{"compound": "C6H6S6", "space_group": "#14", "method": "HSE06+D3", "calculated smallest direct gap [eV]": 3.552, "hole mass (harmonic mean over directions) [m_e]": 3.624}
{"compound": "InKFr2Cl6", "space_group": "#225", "method": "DFT-r2SCAN", "energy of formation [eV per atom]": -1.96}
{"compound": "Mo3Ti", "space_group": "#225", "system": "under biaxial strain of +3% in the (111) plane", "method": "DFT-r2SCAN", "density of states within about 0.2 eV of the Fermi level [states/eV per atom]": 0.797, "mean Fermi velocity [10⁵ m/s]": 5.533, "energy relative to the unstrained cell [meV/atom]": 22.41, "mean in-plane stress, positive in tension [GPa]": 8.288}
{"compound": "GaPt2Fe", "space_group": "#123", "method": "DFT-r2SCAN", "volume [Å³ per atom]": 14.3}
{"compound": "scheelite-type BaMoO4", "space_group": "I41/a", "system": "-3% uniaxial strain along [100]", "method": "DFT-r2SCAN", "hole mass (harmonic mean over directions) [m_e]": 2.985, "energy relative to the unstrained cell [meV/atom]": 2.485, "uniaxial stress, positive in tension [GPa]": -1.513}
{"compound": "Ni7Li3", "space_group": "C2/m", "method": "PET-OMat-S (machine-learned potential)", "energy of formation [eV per atom]": 0.02}
{"compound": "TiCaSeO6", "space_group": "#149", "method": "DFT-r2SCAN", "volume [Å³ per atom]": 12.1}
{"compound": "NbLiN2", "space_group": "#166", "method": "PET-OMAD-S (machine-learned potential)", "energy of formation [eV per atom]": -0.85}
{"compound": "Al4Cu3Ru", "space_group": "#123", "method": "optB88-vdW", "density of states within about 0.2 eV of the Fermi level [states/eV per atom]": 0.266}
{"compound": "IrCu2Al4", "space_group": "Cmmm", "method": "BEEF-vdW", "energy of formation [eV per atom]": -0.45}
{"compound": "MoPt4S6Se4", "space_group": "P3m1", "method": "DFT (LDA)", "density of states within about 0.4 eV of the Fermi level [states/eV per atom]": 0.280}
{"compound": "CdSiO3", "space_group": "R-3", "method": "RPA@r2SCAN", "energy of formation [eV per atom]": -2.25, "experimental value": "CdSiO3 (phase not stated): formation enthalpy = -1189 kJ/mol (298 K)"}